Simulation summary

Within r2SCAN+D4, orthorhombic TiTe5 (#63) is found to have a bulk modulus of 24 GPa.
TiGeO4 (Cmmm) was studied in DD-r2SCANH with spin-orbit coupling, where its calculated band gap equals 3.4 eV.
Within HSE06, hexagonal Al3BC (#194) is found to have a formation energy of 0.2 eV per atom.
monoclinic Co3Ni7 (#12) was studied in r2SCAN, where its volume equals 11 Å³ per atom.
cubic RhIrAs (#216) (spin-orbit: if heavy) was studied in the Boltzmann equation for a metal (on r2SCAN's electron-phonon coupling, with PBEsol's spin-orbit correction), where its phonon-limited resistivity at 300 K equals 5.07 μΩ cm, its phonon-limited resistivity at 300 K along the best direction in r2SCAN, with any correction for spin-orbit coupling equals 5.07 μΩ cm, its ratio of the highest to the lowest resistivity by direction in r2SCAN, with any correction for spin-orbit coupling equals 1.00, its mean free path of electrons at 300 K in r2SCAN, with any correction for spin-orbit coupling equals 20.6 nm, its Drude lifetime of the electrons at 300 K in r2SCAN, with any correction for spin-orbit coupling equals 22.4 fs and its resistivity at 300 K of a square wire 8 nm wide in r2SCAN, with any correction for spin-orbit coupling equals 17.6 μΩ cm.
tetragonal YSiS (#129) was studied in r2SCAN, where its width of the hyperbolic range of photon energy equals 0.98 eV, its chroma C* equals 27, its lightness L* equals 75, its redness a* equals -3, its yellowness b* equals 27 and its least plasma energy over polarisations equals 0.89 eV.
Within HSE06, orthorhombic AlV3O6F2 (#51) (temperature: 300) (remark: without scattering by spins) is found to have a lattice thermal conductivity in its best direction at 300 K by the Boltzmann equation in HSE06 of 31.62 W/(m K), a mean lattice thermal conductivity with one isotope of each element at 300 K by the Boltzmann equation in HSE06 of 18.60 W/(m K), a lattice thermal conductivity along a at 300 K by the Boltzmann equation in HSE06 of 20.52 W/(m K), a lattice thermal conductivity along b at 300 K by the Boltzmann equation in HSE06 of 31.62 W/(m K) and a lattice thermal conductivity along c at 300 K by the Boltzmann equation in HSE06 of 3.51 W/(m K).
The (-111) surface of Rb4Te3S3 (P1) was studied in r2SCAN+rVV10, where its surface energy equals 0.3 J/m².